## monoclinic HfO2 in P21/c, Mg on Hf's site next to Zr on Hf's site, charge -1, spin 1/2, about C1 symmetry, nucleus: Mg with 6 O at 2.02 to 2.24 Å, part of the defect, 2.17 Å from the atom with the most spin
DD-PBE0 on HSE06 geometries results
remark: this charge is never the stable one
quadrupole coupling eQVzz/h of ²⁵Mg: 4.62 MHz
net spin on the atom (in its Voronoi cell): -0.004 electrons

## cubic diamond (carbon), Al<sub>C</sub>–Mg<sub>C</sub> pair, charge 0, spin 1/2, about Cs symmetry, nucleus: Mg with 9 C at 1.82 to 2.09 Å and 1 Al at 2.16 Å, part of the defect, 3.59 Å from the atom with the most spin
hybrid DFT (HSE06) results
quadrupole coupling eQVzz/h of ²⁵Mg: 8.75 MHz
field-gradient asymmetry η: 0.64
net spin on the atom (in its Voronoi cell): 0.007 electrons
net s spin on the atom (in its PAW sphere): -0.001 electrons
net p spin on the atom (in its PAW sphere): 0.003 electrons
net d spin on the atom (in its PAW sphere): 0.005 electrons

## magnesium oxide in Fm-3m, Al<sub>Mg</sub>–Ti<sub>Mg</sub> pair, charge +1, spin 1, about C2v symmetry, nucleus: Mg with 6 O at 2.09 to 2.30 Å, 2.98 Å from the atom with the most spin, mean of 2 alike
hybrid DFT (HSE06) results
quadrupole coupling eQVzz/h of ²⁵Mg: 6.00 MHz
field-gradient asymmetry η: 0.18
net spin on the atom (in its Voronoi cell): 0.011 electrons
net d spin on the atom (in its PAW sphere): 0.001 electrons

## cubic boron nitride, Mg<sub>B</sub>–V<sub>B</sub> pair, charge -1, spin 1/2, about C1 symmetry, nucleus: Mg with 4 N at 1.86 to 1.97 Å, part of the defect, 2.81 Å from the atom with the most spin
PBEsol on HSE06 geometries results
remark: the ground state is unsure
quadrupole coupling eQVzz/h of ²⁵Mg: 10.8 MHz
net spin on the atom (in its Voronoi cell): 0.000 electrons

## α-alumina in R-3c, Mg<sub>Al</sub>–Y<sub>Al</sub> pair, charge +1, spin 1, about C1 symmetry, nucleus: Mg with 5 O at 1.88 to 2.41 Å, part of the defect, 2.51 Å from the atom with the most spin
hybrid DFT (HSE06) results
quadrupole coupling eQVzz/h of ²⁵Mg: 16.2 MHz
field-gradient asymmetry η: 0.35
net spin on the atom (in its Voronoi cell): -0.001 electrons
net s spin on the atom (in its PAW sphere): -0.002 electrons
net p spin on the atom (in its PAW sphere): -0.002 electrons